Simulation summary

Formula, Symmetry, Case, Method, Remark, Result
o-hafnium oxide, "Pca21, No. 29", "defect pair of a Si dopant on a Hf site and a Sc dopant on a Hf site, charge -2, spin 1/2, about C1 symmetry, nucleus: O with 1 Si at 1.70 Å and 2 Hf at 2.09 to 2.24 Å, 1.7 Å from the atom with the most spin", r²SCAN on HSE06 geometries, "the electron may be partly the host's own; the sign means little, as η is near 1", C_Q(¹⁷O) -3.49 MHz
α-alumina, "R-3c, No. 167", "defect pair of a Si dopant on an Al site and a Si dopant on an Al site, charge +1, spin 1/2, about C1 symmetry, nucleus: O with 1 Si at 1.73 Å and 3 Al at 1.89 to 2.07 Å, 1.73 Å from the atom with the most spin", DD-PBE0 on HSE06 geometries, "this charge is never the stable one; the sign means little, as η is near 1", C_Q(¹⁷O) -2.99 MHz
m-zirconia, -, "defect pair of a vacancy on the O sublattice and a Ti dopant on a Zr site, charge -1, spin 1/2, on the O site with 3 Zr at a mean 2.09 Å, about C1 symmetry, nucleus: O with 2 Zr at 2.03 to 2.12 Å and 1 Ti at 2.04 Å, 2.04 Å from the atom with the most spin", DD-PBE0 on HSE06 geometries, "the sign means little, as η is near 1", C_Q(¹⁷O) -0.64 MHz
ordered Hf0.5Zr0.5O2, "Pc, No. 7", "defect pair of a Ga dopant on a Hf site and a Ga dopant on a Hf site, polar orthorhombic phase, Hf and Zr in alternate (001) planes, charge -1, spin 1/2, about C1 symmetry, nucleus: O with 2 Hf at 2.04 to 2.14 Å and 1 Zr at 2.15 Å, 4.92 Å from the atom with the most spin", r²SCAN on HSE06 geometries, this charge is never the stable one, C_Q(¹⁷O) 1.13 MHz; integrated spin magnetization in the atom's Voronoi volume 0.025 electrons
beta-gallium oxide, -, "defect pair of a Ca dopant on a Ga site and a Be dopant on a Ga site, charge -1, spin 1/2, on the Ga site with 4 O at a mean 1.84 Å and the Ga site with 6 O at a mean 2.00 Å, about C1 symmetry, nucleus: O with 1 Be at 1.63 Å and 2 Ga at 1.84 to 1.93 Å, 2.41 Å from the atom with the most spin", r²SCAN on HSE06 geometries, -, C_Q(¹⁷O) 4.07 MHz; integrated spin magnetization in the atom's Voronoi volume 0.145 electrons